Computed values

| Formula | Symmetry | Functional | Result |
|---|---|---|---|
| orthorhombic HfTaGe | Pnma, no. 62 | r2SCAN | calculated band-gap energy 0.00 eV |
| monoclinic CoAu2F8 | P21/c, no. 14 | r²SCAN+U shifted to the HSE06 gap | direct-transition absorption onset at α = 1 × 10⁴ cm⁻¹ 2.90 eV; calculated absorption threshold measured from the band-gap energy 0.00 eV; direct-transition absorption onset at α = 10 × 10⁴ cm⁻¹ 3.36 eV; absorption coefficient at 589 nm from direct transitions 0.00 per μm; theoretical maximum power conversion efficiency of a 0.5 μm thick solar cell from direct absorption 5.7 % |
| orthorhombic Ba3ZnSi3 | Imm2, no. 44 | r2SCAN | ħω_p (intraband, unscreened) 1.64 eV; minimum unscreened plasma energy over polarizations 0.34 eV; lowest plasmon energy 10.61 eV; interband transition threshold 0.34 eV; total solar absorptance of an opaque surface 58 %; T_vis of a 10 nm film 35 % |
| hexagonal Pr5NiPb3 | P63/mcm, no. 193 | r2SCAN | average QTAIM atomic volume of Pr 24.6 Å^3; average QTAIM atomic volume of Ni 24.5 Å^3; average QTAIM atomic volume of Pb 43.0 Å^3 |